formula & case & method & remark & result \\
\hline
4H-SiC (P63mc) with Tl on 6.25% of the C sites (3.0×10²¹ cm⁻³) & periodic array of neutral dopants, site beside 4 Si (hexagonal), at the undoped r2SCAN lattice, site symmetry 3m & r2SCAN meta-GGA & not checked against measurements; the structure may be peculiar to so small a cell; another form is close in energy, and other methods may prefer it & average first-shell distance around thallium 2.361 angstrom; d$_{min}$(Tl–NN) 2.302 angstrom; longest Tl nearest-neighbor bond length 2.380 angstrom; off-centre displacement of thallium 0.02 angstrom; mean NN distance d$_{NN}$ of the replaced atom (undoped host) 1.886 angstrom; mean linear strain ε$_{lin}$ if the fixed-cell constraint were released 2.246 % \\
3C-SiC crystal (F-43m) with 1.5×10²¹ thallium atoms per cubic centimeter incorporated on 3.12% of its carbon sites & periodically repeated neutral impurity with -43m point symmetry, at the pure host's r2SCAN lattice constants & r2SCAN meta-GGA & not checked against measurements & average first-shell distance around thallium 2.299 angstrom; off-centre displacement of thallium 0.00 angstrom; mag. moment/dopant 1.05 Bohr magnetons; mean NN distance d$_{NN}$ of the replaced atom (undoped host) 1.887 angstrom \\